With r2SCAN+rVV10, we obtain for LiZnN (100) covered by TiN (100) (remark: this method failed a lab check: work of separation) a separation work of 1.86 J/m². With r2SCAN+rVV10 with HSE06 band edges, we obtain for CaBr₂ (010) on top of BaSnO₃ (100), lattice match 2 a valence band lineup (CaBr₂ measured from BaSnO₃) of 1.71 eV and a conduction band lineup (CaBr₂ measured from BaSnO₃) of 5.01 eV. With r2SCAN with hybrid band edges, we obtain for Mg₂Nb₂O₇/4H-SiC (remark: a learned potential made the glass; this method failed a lab check: barrier for electrons) a conduction band lineup (Mg₂Nb₂O₇ measured from 4H-SiC) of -0.0380 eV. With r2SCAN, we obtain for hexagonal CuZn₃ (P6₃/mmc) a shear modulus μ of 56 GPa and a Young modulus of 144 GPa.